Relaxed structures from a DFT study of the solute Zn on the (100) surface of Cu (Fm-3m); unreconstructed, with the step along [011], on the vicinal (9 -1 1) surface with terraces 11.4 Å wide, one Zn per 7.6 Å of step

They can include metastable forms, forms that only their symmetry keeps from distorting, and reference structures, such as a clean host or a free molecule. Many lattices were held, and may come from another functional.

A slab (80 Cu and 1 Zn atoms), relaxed in PBEsol with the first 39 atoms held:
81
Lattice="7.5721 0 0 3.786 11.4974 0 0 0 24.2" pbc="T T F"
Cu 1.262 2.078 5.507
Cu 3.786 2.078 5.507
Cu 6.31 2.078 5.507
Cu 3.786 4.571 5.898
Cu 6.31 4.571 5.898
Cu 8.834 4.571 5.898
Cu 3.786 7.065 6.29
Cu 6.31 7.065 6.29
Cu 8.834 7.065 6.29
Cu 3.786 9.558 6.682
Cu 6.31 9.558 6.682
Cu 8.834 9.558 6.682
Cu 2.524 0.554 7.074
Cu 5.048 0.554 7.074
Cu 7.572 0.554 7.074
Cu 2.524 3.048 7.466
Cu 5.048 3.048 7.466
Cu 7.572 3.048 7.466
Cu 2.524 5.541 7.857
Cu 5.048 5.541 7.857
Cu 7.572 5.541 7.857
Cu 5.048 8.034 8.249
Cu 7.572 8.034 8.249
Cu 10.096 8.034 8.249
Cu 5.048 10.528 8.641
Cu 7.572 10.528 8.641
Cu 10.096 10.528 8.641
Cu 1.262 1.524 9.033
Cu 3.786 1.524 9.033
Cu 6.31 1.524 9.033
Cu 3.786 4.017 9.425
Cu 6.31 4.017 9.425
Cu 8.834 4.017 9.425
Cu 3.786 6.511 9.816
Cu 6.31 6.511 9.816
Cu 8.834 6.511 9.816
Cu 3.786 9.004 10.208
Cu 6.31 9.004 10.208
Cu 8.834 9.004 10.208
Cu 0 0.001 10.608
Cu 2.524 -0.001 10.608
Cu 5.048 0.001 10.608
Cu 2.524 2.481 11.006
Cu 5.05 2.482 11.002
Cu 7.57 2.482 11.002
Cu 2.524 4.975 11.391
Cu 5.048 4.976 11.386
Cu 7.572 4.976 11.386
Cu 2.524 7.479 11.778
Cu 5.05 7.48 11.774
Cu 7.57 7.48 11.774
Cu 5.048 9.98 12.181
Cu 7.572 9.98 12.181
Cu 10.096 9.983 12.182
Cu 1.261 0.947 12.595
Cu 3.787 0.947 12.595
Cu 6.31 0.951 12.597
Cu 1.257 3.446 12.963
Cu 3.791 3.446 12.963
Cu 6.31 3.451 12.966
Cu 3.791 5.949 13.335
Cu 6.31 5.943 13.337
Cu 8.829 5.949 13.335
Cu 3.787 8.447 13.717
Cu 6.31 8.442 13.719
Cu 8.833 8.447 13.717
Cu 3.787 10.976 14.198
Cu 6.31 10.969 14.196
Cu 8.833 10.976 14.198
Cu 2.524 1.942 14.503
Cu 5.049 1.954 14.508
Cu 7.571 1.954 14.508
Cu 5.057 4.435 14.872
Cu 7.563 4.435 14.872
Zn 2.524 4.418 14.964
Cu 2.524 6.922 15.242
Cu 5.049 6.91 15.245
Cu 7.571 6.91 15.245
Cu 5.048 9.364 15.589
Cu 7.572 9.364 15.589
Cu 10.096 9.371 15.589

A slab (80 Cu and 1 Zn atoms), relaxed in PBEsol with the first 39 atoms held:
81
Lattice="7.5721 0 0 3.786 11.4974 0 0 0 24.2" pbc="T T F"
Cu 1.262 2.078 5.507
Cu 3.786 2.078 5.507
Cu 6.31 2.078 5.507
Cu 3.786 4.571 5.898
Cu 6.31 4.571 5.898
Cu 8.834 4.571 5.898
Cu 3.786 7.065 6.29
Cu 6.31 7.065 6.29
Cu 8.834 7.065 6.29
Cu 3.786 9.558 6.682
Cu 6.31 9.558 6.682
Cu 8.834 9.558 6.682
Cu 2.524 0.554 7.074
Cu 5.048 0.554 7.074
Cu 7.572 0.554 7.074
Cu 2.524 3.048 7.466
Cu 5.048 3.048 7.466
Cu 7.572 3.048 7.466
Cu 2.524 5.541 7.857
Cu 5.048 5.541 7.857
Cu 7.572 5.541 7.857
Cu 5.048 8.034 8.249
Cu 7.572 8.034 8.249
Cu 10.096 8.034 8.249
Cu 5.048 10.528 8.641
Cu 7.572 10.528 8.641
Cu 10.096 10.528 8.641
Cu 1.262 1.524 9.033
Cu 3.786 1.524 9.033
Cu 6.31 1.524 9.033
Cu 3.786 4.017 9.425
Cu 6.31 4.017 9.425
Cu 8.834 4.017 9.425
Cu 3.786 6.511 9.816
Cu 6.31 6.511 9.816
Cu 8.834 6.511 9.816
Cu 3.786 9.004 10.208
Cu 6.31 9.004 10.208
Cu 8.834 9.004 10.208
Cu -0.001 0 10.608
Cu 2.525 0 10.608
Cu 5.048 0 10.611
Cu 2.523 2.482 11.002
Cu 5.048 2.482 11.004
Cu 7.573 2.482 11.002
Cu 2.523 4.979 11.38
Cu 5.048 4.981 11.38
Cu 7.573 4.979 11.38
Cu 2.523 7.482 11.777
Cu 5.048 7.484 11.773
Cu 7.573 7.482 11.777
Cu 5.048 9.981 12.185
Cu 7.574 9.979 12.185
Cu 10.095 9.979 12.185
Cu 1.262 0.944 12.592
Cu 3.786 0.95 12.597
Cu 6.31 0.95 12.597
Cu 1.262 3.445 12.959
Cu 3.784 3.46 12.954
Cu 6.312 3.46 12.954
Cu 3.786 5.95 13.332
Cu 6.31 5.95 13.332
Cu 8.834 5.935 13.335
Cu 3.786 8.444 13.724
Cu 6.31 8.444 13.724
Cu 8.834 8.437 13.729
Cu 3.796 10.966 14.206
Cu 6.301 10.966 14.206
Zn 8.834 11.033 14.32
Cu 2.525 1.948 14.499
Cu 7.571 1.948 14.499
Cu 5.048 2.01 14.501
Cu 2.526 4.423 14.86
Cu 7.57 4.423 14.86
Cu 5.048 4.458 14.862
Cu 2.525 6.89 15.242
Cu 5.048 6.917 15.245
Cu 7.571 6.89 15.242
Cu 7.564 9.335 15.614
Cu 10.104 9.335 15.614
Cu 5.048 9.361 15.604

A slab (80 Cu and 1 Zn atoms), relaxed in PBEsol with the first 39 atoms held:
81
Lattice="7.5721 0 0 3.786 11.4974 0 0 0 24.2" pbc="T T F"
Cu 1.262 2.078 5.507
Cu 3.786 2.078 5.507
Cu 6.31 2.078 5.507
Cu 3.786 4.571 5.898
Cu 6.31 4.571 5.898
Cu 8.834 4.571 5.898
Cu 3.786 7.065 6.29
Cu 6.31 7.065 6.29
Cu 8.834 7.065 6.29
Cu 3.786 9.558 6.682
Cu 6.31 9.558 6.682
Cu 8.834 9.558 6.682
Cu 2.524 0.554 7.074
Cu 5.048 0.554 7.074
Cu 7.572 0.554 7.074
Cu 2.524 3.048 7.466
Cu 5.048 3.048 7.466
Cu 7.572 3.048 7.466
Cu 2.524 5.541 7.857
Cu 5.048 5.541 7.857
Cu 7.572 5.541 7.857
Cu 5.048 8.034 8.249
Cu 7.572 8.034 8.249
Cu 10.096 8.034 8.249
Cu 5.048 10.528 8.641
Cu 7.572 10.528 8.641
Cu 10.096 10.528 8.641
Cu 1.262 1.524 9.033
Cu 3.786 1.524 9.033
Cu 6.31 1.524 9.033
Cu 3.786 4.017 9.425
Cu 6.31 4.017 9.425
Cu 8.834 4.017 9.425
Cu 3.786 6.511 9.816
Cu 6.31 6.511 9.816
Cu 8.834 6.511 9.816
Cu 3.786 9.004 10.208
Cu 6.31 9.004 10.208
Cu 8.834 9.004 10.208
Cu 0 -0.001 10.607
Cu 5.048 -0.001 10.607
Cu 6.31 11.496 10.608
Cu 2.524 2.483 11
Cu 5.048 2.482 11.001
Cu 7.572 2.482 11.001
Cu 2.524 4.977 11.383
Cu 5.047 4.977 11.382
Cu 7.573 4.977 11.382
Cu 2.524 7.481 11.779
Cu 5.05 7.479 11.771
Cu 7.57 7.479 11.771
Cu 5.046 9.98 12.184
Cu 7.574 9.98 12.184
Cu 10.096 9.979 12.187
Cu 1.263 0.949 12.591
Cu 3.785 0.949 12.591
Cu 6.31 0.947 12.593
Cu 1.262 3.448 12.959
Cu 3.786 3.448 12.959
Cu 6.31 3.448 12.96
Cu 3.786 5.945 13.335
Cu 6.31 5.945 13.331
Cu 8.834 5.945 13.335
Cu 3.788 8.443 13.722
Cu 6.31 8.446 13.718
Cu 8.833 8.443 13.722
Cu 3.792 10.982 14.2
Cu 6.31 10.972 14.194
Cu 8.828 10.982 14.2
Cu 2.524 1.948 14.498
Cu 5.048 1.955 14.5
Cu 7.572 1.955 14.5
Cu 2.524 4.426 14.858
Cu 5.049 4.435 14.857
Cu 7.571 4.435 14.857
Cu 2.524 6.899 15.24
Cu 5.051 6.907 15.239
Cu 7.569 6.907 15.239
Cu 5.054 9.367 15.593
Cu 7.566 9.367 15.593
Zn 10.096 9.405 15.681

A slab (81 Cu and 1 Zn atoms), relaxed in PBEsol with the first 39 atoms held:
82
Lattice="7.5721 0 0 3.786 11.4974 0 0 0 24.2" pbc="T T F"
Cu 1.262 2.078 5.507
Cu 3.786 2.078 5.507
Cu 6.31 2.078 5.507
Cu 3.786 4.571 5.898
Cu 6.31 4.571 5.898
Cu 8.834 4.571 5.898
Cu 3.786 7.065 6.29
Cu 6.31 7.065 6.29
Cu 8.834 7.065 6.29
Cu 3.786 9.558 6.682
Cu 6.31 9.558 6.682
Cu 8.834 9.558 6.682
Cu 2.524 0.554 7.074
Cu 5.048 0.554 7.074
Cu 7.572 0.554 7.074
Cu 2.524 3.048 7.466
Cu 5.048 3.048 7.466
Cu 7.572 3.048 7.466
Cu 2.524 5.541 7.857
Cu 5.048 5.541 7.857
Cu 7.572 5.541 7.857
Cu 5.048 8.034 8.249
Cu 7.572 8.034 8.249
Cu 10.096 8.034 8.249
Cu 5.048 10.528 8.641
Cu 7.572 10.528 8.641
Cu 10.096 10.528 8.641
Cu 1.262 1.524 9.033
Cu 3.786 1.524 9.033
Cu 6.31 1.524 9.033
Cu 3.786 4.017 9.425
Cu 6.31 4.017 9.425
Cu 8.834 4.017 9.425
Cu 3.786 6.511 9.816
Cu 6.31 6.511 9.816
Cu 8.834 6.511 9.816
Cu 3.786 9.004 10.208
Cu 6.31 9.004 10.208
Cu 8.834 9.004 10.208
Cu 0.003 0 10.601
Cu 2.524 0.005 10.606
Cu 5.045 0 10.601
Cu 2.524 2.488 11.004
Cu 5.046 2.488 11.004
Cu 7.574 2.488 11.004
Cu 2.524 4.975 11.386
Cu 5.047 4.978 11.386
Cu 7.573 4.978 11.386
Cu 2.524 7.475 11.774
Cu 5.049 7.48 11.777
Cu 7.571 7.48 11.777
Cu 5.052 9.978 12.173
Cu 7.568 9.978 12.173
Cu 10.096 9.98 12.185
Cu 1.262 0.96 12.589
Cu 3.786 0.96 12.589
Cu 6.31 0.956 12.57
Cu 1.258 3.448 12.974
Cu 3.79 3.448 12.974
Cu 6.31 3.447 12.969
Cu 3.786 5.944 13.341
Cu 6.31 5.95 13.337
Cu 8.834 5.944 13.341
Cu 3.783 8.441 13.723
Cu 8.837 8.441 13.723
Cu 6.31 8.456 13.732
Cu 3.832 10.95 14.154
Cu 8.788 10.95 14.154
Cu 6.31 10.975 14.195
Cu 2.524 1.951 14.505
Cu 5.045 1.957 14.545
Cu 7.575 1.957 14.545
Cu 2.524 4.434 14.868
Cu 5.05 4.44 14.871
Cu 7.57 4.44 14.871
Cu 2.524 6.92 15.246
Cu 5.048 6.917 15.241
Cu 7.572 6.917 15.241
Cu 5.044 9.372 15.614
Cu 7.576 9.372 15.614
Cu 10.096 9.395 15.618
Zn 6.31 0.363 16.001

A slab (81 Cu and 1 Zn atoms), relaxed in PBEsol with the first 39 atoms held:
82
Lattice="7.5721 0 0 3.786 11.4974 0 0 0 24.2" pbc="T T F"
Cu 1.262 2.078 5.507
Cu 3.786 2.078 5.507
Cu 6.31 2.078 5.507
Cu 3.786 4.571 5.898
Cu 6.31 4.571 5.898
Cu 8.834 4.571 5.898
Cu 3.786 7.065 6.29
Cu 6.31 7.065 6.29
Cu 8.834 7.065 6.29
Cu 3.786 9.558 6.682
Cu 6.31 9.558 6.682
Cu 8.834 9.558 6.682
Cu 2.524 0.554 7.074
Cu 5.048 0.554 7.074
Cu 7.572 0.554 7.074
Cu 2.524 3.048 7.466
Cu 5.048 3.048 7.466
Cu 7.572 3.048 7.466
Cu 2.524 5.541 7.857
Cu 5.048 5.541 7.857
Cu 7.572 5.541 7.857
Cu 5.048 8.034 8.249
Cu 7.572 8.034 8.249
Cu 10.096 8.034 8.249
Cu 5.048 10.528 8.641
Cu 7.572 10.528 8.641
Cu 10.096 10.528 8.641
Cu 1.262 1.524 9.033
Cu 3.786 1.524 9.033
Cu 6.31 1.524 9.033
Cu 3.786 4.017 9.425
Cu 6.31 4.017 9.425
Cu 8.834 4.017 9.425
Cu 3.786 6.511 9.816
Cu 6.31 6.511 9.816
Cu 8.834 6.511 9.816
Cu 3.786 9.004 10.208
Cu 6.31 9.004 10.208
Cu 8.834 9.004 10.208
Cu 2.524 0.001 10.61
Cu 5.048 0.005 10.611
Cu 7.572 0.001 10.61
Cu 2.53 2.48 10.997
Cu 5.048 2.484 11.009
Cu 7.566 2.48 10.997
Cu 2.529 4.983 11.377
Cu 5.048 4.974 11.385
Cu 7.567 4.983 11.377
Cu 2.524 7.478 11.777
Cu 5.048 7.473 11.779
Cu 7.572 7.478 11.777
Cu 5.048 9.978 12.182
Cu 7.572 9.983 12.182
Cu 10.096 9.983 12.182
Cu 1.262 0.957 12.597
Cu 3.786 0.953 12.6
Cu 6.31 0.953 12.6
Cu 1.262 3.457 12.93
Cu 3.779 3.452 12.969
Cu 6.317 3.452 12.969
Cu 3.785 5.937 13.343
Cu 6.311 5.937 13.343
Cu 8.834 5.934 13.338
Cu 3.786 8.442 13.721
Cu 6.31 8.442 13.721
Cu 8.834 8.445 13.718
Cu 3.788 10.967 14.197
Cu 6.308 10.967 14.197
Cu 8.834 10.976 14.201
Cu 2.548 1.931 14.525
Cu 7.548 1.931 14.525
Cu 5.048 1.959 14.509
Cu 2.547 4.449 14.91
Cu 5.048 4.427 14.877
Cu 7.549 4.449 14.91
Cu 2.522 6.912 15.244
Cu 5.048 6.902 15.245
Cu 7.575 6.912 15.244
Cu 5.048 9.357 15.594
Cu 7.573 9.363 15.59
Cu 10.095 9.363 15.59
Zn 1.262 2.942 16.346
